{"compound": "HfZrO4", "space_group": "Pc", "system": "interstitial B diffusion, an ordered alloy, path: the lowest for long-range travel along one line, charge +3", "method": "HSE06", "remark": "not checked against measurements", "migration barrier [eV]": 0.75}
{"compound": "diffusion of the interstitial H along the Σ5 (310)[001] symmetric tilt grain boundary in diamond-cubic Si", "system": "charge +1", "method": "PBEsol", "remark": "not checked against measurements; no finite-size charge correction", "migration barrier (along [001]) [eV]": 0.60, "migration barrier (along [1-30]) [eV]": 0.57, "migration barrier in the easiest direction minus the bulk's [eV]": 0.26}